Computed values

compound & symmetry & theory & volume [Å³/atom] \\
\hline
Ge1 Ni1 O6 W1 & #14 & r2SCAN+U & 10.4 \\
Ge4 Sr1 & #11 & r2SCAN+rVV10 & 25.0 \\
Cr1 F2 Mn1 O1 & #10 & r2SCAN+U & 12.1 \\
BaCuZnGe2 & I-4m2 & r2SCAN+rVV10 & 20.4 \\
Ag1 Cu2 Ir1 & #225 & r2SCAN & 13.5 \\
Ag2 Cu1 O4 P1 & #2 & r2SCAN+rVV10 & 12.5 \\
NbRuWTe6 & P-1 & r2SCAN+rVV10 & 26.2 \\
N8 Ta9 & #187 & r2SCAN & 11.4 \\
Mo2 N4 Zr1 & #59 & r2SCAN & 11.3 \\
Fe2 Mo1 O6 & #176 & r2SCAN+U & 13.6 \\
F2 N1 Ru1 & #15 & r2SCAN+rVV10 & 12.0 \\
O5 Sn1 W1 & #2 & r2SCAN+rVV10 & 12.1 \\